DFT-PBEsol run on La₄Ag₃Cu (P4/mmm), (110) surface, 13.1 Å film finished: surface formation energy = 0.85 J/m2
WC run on Zn2WO4 (C2/c), (001) surface, 4.3 Å film (remark: doubtful: it includes the strain energy of another functional's geometry) finished: surface formation energy = 0.95 J/m2
mBEEF run on Co2NiAl (I-4m2), (100) surface, 7.3 Å film (remark: doubtful: it includes the strain energy of another functional's geometry) finished: surface formation energy = 2.16 J/m2
hybrid DFT (HSE06) run on Ca₃Ir₂Ge₄ (C2/m), (010) surface, 4.3 Å film (remark: doubtful: it includes the strain energy of another functional's geometry) finished: surface formation energy = 1.04 J/m2
DFT (r2SCAN) run on Hf₄Ru₃Ir (I4/mmm), (100) surface, 11.4 Å film finished: surface formation energy = 2.15 J/m2
DFT-PBEsol run on CaIrInGa₂Al (Pmma), (001) surface, 14.2 Å film finished: surface formation energy = 1.06 J/m2
hybrid DFT (HSE06) run on TaPd₂ (Immm), (010) surface, 5.8 Å film (remark: doubtful: it includes the strain energy of another functional's geometry) finished: surface formation energy = 2.63 J/m2
MACE-MPA-0 (machine-learned potential) run on Zn₂Al₇ (P-31m), (10-10) surface, 4.2 Å film finished: surface formation energy = 0.84 J/m2
HISS run on ScFeSi (I4/mmm), (100) surface, 5.8 Å film (remark: doubtful: it includes the strain energy of another functional's geometry) finished: surface formation energy = 1.38 J/m2
optB86b-vdW run on Sr2AgBi (Fm-3m), (110) surface, 11.2 Å film (remark: doubtful: it includes the strain energy of another functional's geometry) finished: surface formation energy = 0.64 J/m2
DFT (r2SCAN) run on Er (P63/mmc), (0001) surface, 8.6 Å film (remark: doubtful) finished: surface formation energy = 0.51 J/m2
r2SCAN+D3(BJ)-ATM run on HfZrSn2S8 (I-4m2), (100) surface, 4.2 Å film finished: surface formation energy = 0.43 J/m2
MS1 run on HfAgCuIn (F-43m), (110) surface, 13.8 Å film (remark: doubtful: it includes the strain energy of another functional's geometry) finished: surface formation energy = 1.35 J/m2
DFT (r2SCAN) run on B19 WIr (Pmma), (001) surface, 14.4 Å film finished: surface formation energy = 2.65 J/m2
r2SCAN+SOC run on V₄Rh (C2/m), (010) surface, 8.3 Å film (remark: doubtful: it includes the strain energy of another functional's geometry) finished: surface formation energy = 2.82 J/m2
MACE-MPA-0 (machine-learned potential) run on Sc₂Au₆In (C2/m), (100) surface, 8.7 Å film finished: surface formation energy = 1.09 J/m2
DFT (r2SCAN) run on SrRuAgP (P4/nmm), (100) surface, 4.0 Å film finished: surface formation energy = 1.18 J/m2
r2SCAN+SOC run on HfPd₂Cu (Pmmn), (100) surface, 4.5 Å film (remark: doubtful: it includes the strain energy of another functional's geometry) finished: surface formation energy = 1.61 J/m2
DFT (r2SCAN) run on TaV₃Ga₂C₂ (P3m1), (11-20) surface, 5.9 Å film finished: surface formation energy = 2.71 J/m2
r2SCAN+rVV10 run on Ni₂Cu₇ (P-31m), (10-10) surface, 15.0 Å film finished: surface formation energy = 2.43 J/m2
hybrid DFT (HSE06) run on Sc₃Ir₂Zn (P4/mmm), (101) surface, 6.1 Å film (remark: doubtful: it includes the strain energy of another functional's geometry) finished: surface formation energy = 2.06 J/m2
TM run on Sc₂TiB₆ (P6/mmm), (10-10) surface, 18.5 Å film (remark: doubtful: it includes the strain energy of another functional's geometry) finished: surface formation energy = 3.35 J/m2
DFT (r2SCAN) run on pseudobrookite-type Sc₂TiO₅, (010) surface, 10.2 Å film finished: surface formation energy = 1.23 J/m2
DFT (r2SCAN) run on CoPd₂ (I4/mmm), (001) surface, 16.6 Å film finished: surface formation energy = 1.43 J/m2
DFT-PBEsol run on Nb₅Ir₄Pd (P4/mmm), (101) surface, 5.6 Å film finished: surface formation energy = 3.02 J/m2
DFT (r2SCAN) run on Y3Cu4Zn2 (C2/m), (010) surface, 6.4 Å film finished: surface formation energy = 1.39 J/m2
DFT (LDA) run on Rb₂TiCl₄Br₂ (I4/mmm), (100) surface, 10.7 Å film (remark: doubtful: it includes the strain energy of another functional's geometry) finished: surface formation energy = 0.13 J/m2
r2SCAN+rVV10 run on SrPd₂Ge₂ (I4/mmm), (100) surface, 8.7 Å film (remark: doubtful: it includes the strain energy of another functional's geometry) finished: surface formation energy = 1.17 J/m2
DFT (LDA) run on Hg₃S₂Se (P3m1), (11-20) surface, 8.4 Å film (remark: doubtful: it includes the strain energy of another functional's geometry) finished: surface formation energy = 0.30 J/m2
MACE-MPA-0 (machine-learned potential) run on scheelite-type NaReO₄, (001) surface, 8.7 Å film finished: surface formation energy = 0.25 J/m2
optPBE-vdW run on LaTa2Fe3 (P4/mmm), (110) surface, 4.3 Å film (remark: doubtful: it includes the strain energy of another functional's geometry) finished: surface formation energy = 1.64 J/m2
hybrid DFT (HSE06) run on Mg₂Y₃Au₃Zn (Amm2), (010) surface, 19.5 Å film (remark: doubtful: it includes the strain energy of another functional's geometry) finished: surface formation energy = 1.34 J/m2